Calculated properties

rev-vdW-DF2 predicts that Hf(CH3)2Cp adsorbed on Hf/N-terminated HfN(100) (remark: this method missed its lab check) has a reaction energy of formation from solid hafnium, gaseous CH4 and gaseous H2 of 4.10 eV.
DFT-r2SCAN predicts that the substitutional-interstitial Al-N pair (Al on the Ru site) in hexagonal ruthenium metal (Ru) (P6_3/mmc) (cell with 96 lattice sites, defect–defect distance 4.53 Å, 1 bridging host atom, N 6-fold coordinated to Ru) (remark: not checked against measurements; the interaction reaches far, so further shells and periodic images may matter; may not be converged with the k-mesh) has a binding energy (positive for attraction) of 0.076 eV.
DFT-PBEsol predicts that RuAl(110)/SiO2(0001) coincidence interface (α-quartz, O-terminated), Ta on Ru site (areal solute density 1/1.26 nm⁻², commensurate 10:6 surface cells, θ = 0°, ε(SiO2) = 1.1%, -1%) (remark: the same calculation in r2SCAN missed its lab check; an idealized interface, with no sites tried inside the SiO2; the partner has distorted; the interface was relaxed in a higher electronic state; the conductor would break within itself first; the fracture surfaces are metastable; the bare oxygen-rich face may have a lower form) has a Rice-Wang embrittlement energy per solute atom, signed negative for embrittlers and positive for cohesion enhancers, solute ending up on the RuAl fracture surface of 0.30 eV.
HISS predicts that a Cr dopant on a Sn site in rutile stannic oxide (P4_2/mnm) (total magnetization (μB): 2 for q = +2, 1 for q = +1) (remark: the spin is unsure; this method missed its lab check) has a (2+/1+) defect level above the top of the valence band of 1.01 eV and a (2+/1+) defect level below the bottom of the conduction band of 3.04 eV.
DFT-r2SCAN gives the substitutional-interstitial Mn-H pair (Mn on the Cu site) in tetragonal copper dialuminide (CuAl2) (I4/mcm) (structure: θ phase, supercell size: 96 sites) (remark: not checked against measurements; the functionals find different magnetic states; only an order of magnitude, with no vibrational entropy) a log10 of the equilibrium association constant K = [XY]/([X][Y]) in dilute solution at 100 °C (pair and free-solute concentrations per host atom) of 1.8 and a log10 of the equilibrium association constant K = [XY]/([X][Y]) in dilute solution at 400 °C (pair and free-solute concentrations per host atom) of 1.6.
DD-PBE0 on HSE06 geometries gives C on P's site next to Cd on In's site in zinc-blende InP (F-43m) (charge -1, spin 1/2, about C3v symmetry, nucleus: In with 4 P at 2.56 to 2.57 Å, 6.24 Å from the atom with the most spin, mean of 3 alike) a spin-up minus spin-down electron count in the atom's Voronoi cell of 0.005 electrons.
HSE06 on r2SCAN geometries gives a Ga atom (bonded to 4 O; to 5 O without the defect; 2.01 Å from the defect) at an O vacancy (charge +2; the missing O was bonded to 2 Ga and 1 Zn; nearest metals Ga at 2.0 Å, Ga at 2.4 Å, Zn at 2.7 Å, Ga at 3.5 Å and Ga at 3.7 Å) in a-Ga-Zn-O (cation ratio Ga:Zn = 1:1) (remark: such values missed their lab check; a learned potential made the glass) a nuclear quadrupole coupling constant C_Q of ⁷¹Ga of -41.2 MHz.
DFT-r2SCAN gives N on Si's site with added H near the interface of nitrided SiO2 on Si(001) (distance from interface 1 into the Si: 7.6 Å) (remark: one site in one model; one charge is only metastable; the passivant doesn't stay bonded at the defect; the same calculation in HSE06 missed its lab check) a thermodynamic transition level ε(+1/0) relative to the Si valence band maximum of -0.57 eV.
ωB97M-V/C-PCM//B3LYP-D4 predicts that HF2⁻-mediated Ga–N bond scission in the GaN model cluster Ga(NH2)2(NH3)-NHGa(NH2)2(NH3) in water (plus 3 explicit H2O, etchant conc. 1 M, route beginning with attachment of the incoming group to the metal) (remark: this method missed its lab check; the metal has fewer neighbors than in many solids, so may react far more easily than its film; the metal may hold too few waters; ωB97M-V's barriers on metals are below measured ones; forms with a further bridge, which can be much lower, were left out) has an overall free-energy barrier ΔG‡ (25 °C, largest climb from the reactants or any earlier minimum) of 51.4 kJ mol⁻¹ and a log10 k (Eyring, per bond, k in s⁻¹, 25 °C, 1 M etchant) of 3.8.
DFT-r2SCAN gives Fe on Si's site in β-Si3N4 (P63/m) (in its lowest form at each charge) (remark: the supercell may bias an open shell's anisotropy; not checked against measurements) a linear strain dependence of the formation energy under in-plane biaxial tension on (001), defect charge -2, Fermi level pinned at the valence band edge of -206 meV/%, a rate of change of the formation energy with uniaxial-stress tensile strain along [100], q = -2, Fermi energy at the valence band edge, lowest value over orientations of -95 meV/% and a maximum strain derivative of the defect formation energy over orientations, uniaxial tension along [100], charge state -2, Fermi level at the VBM of -28 meV/%.
a collision-limit estimate on PBE0-D3(BJ) gives the gas-phase reaction [ZnMe(OEt)]2 → 2 ZnMe(OEt) (remark: not checked against measurements) an upper limit of log10 k∞ (k∞ in s⁻¹) at 200 °C of 2.4, an upper limit of log10 k∞ (k∞ in s⁻¹) at 300 °C of 5.3 and an upper limit of log10 k∞ (k∞ in s⁻¹) at 400 °C of 7.3.
transition-state theory on r2SCAN+rVV10 predicts that the reaction O-Ni(acac)* + H2S → O-Ni(SH)* + Hacac (co-reactant's ligand exchange; following O-H* + Ni(acac)2 → O-Ni(acac)* + Hacac; the grafted Ni is bonded to one O and one OH of the surface) on silanol-terminated SiO2(101) in the α-cristobalite structure, αOH = 4.9 OH/nm² (single silanols only) (1.63 nm² slab cell) (remark: this method missed its lab check on barriers; the products lie above the transition state) has a log₁₀ of the first-order rate constant for reaction from the adsorbed state, in s⁻¹, at 300 °C of 9.5 and a log₁₀ of the first-order rate constant for reaction from the adsorbed state, in s⁻¹, at 400 °C of 9.9.
optB88-vdW//rev-vdW-DF2 gives CH3CHNCH3* on Al-terminated Ni2Al3(10-11) (remark: the same calculation in rev-vdW-DF2 missed its lab check on binding energies) a ΔG of adsorption at 200 °C and a pressure of 10 Pa, harmonic adsorbate model of -0.99 eV, a ΔG of adsorption at 300 °C and a pressure of 10 Pa, harmonic adsorbate model of -0.70 eV and a ΔG of adsorption at 400 °C and a pressure of 10 Pa, harmonic adsorbate model of -0.42 eV.
r2SCAN+rVV10 on rev-vdW-DF2 geometries predicts that an ordered monolayer of the sulfonic acid C4H10O3S (R-SO3H → RSO3* + H*, R = butyl, H* on a surface anion) on Al2O3(1-102) (α phase, clean surface) (remark: this kind of calculation missed its lab check) has a preferred areal density based on per-molecule energy (2.74 versus 4.11) of 4.11 molecules/nm².
DFT-HSE06 predicts that an O vacancy near the o-Hf0.5Zr0.5O2(100)/a-Al2O3 interface (2.9 Å deep in the a-Al2O3 layer measured from interface 2, bonded to 3 Al) (remark: one site in one model; the glass itself may hold the carrier; a lower structure may be missing; this method missed its lab check; includes rebonding) has a mass-weighted displacement ΔQ between charge states +2 and 0 of 15.7 amu^½ Å.
CCSD(T)//ωB97X-D3(BJ) predicts that the homogeneous gas-phase protolytic reaction between TaBr4I and HI producing TaBr3I2 and HBr (remark: the same calculation in ωB97M-V missed its lab check on transition metals' reaction enthalpies) has an enthalpy of reaction at 298 K of 7.3 kJ mol⁻¹.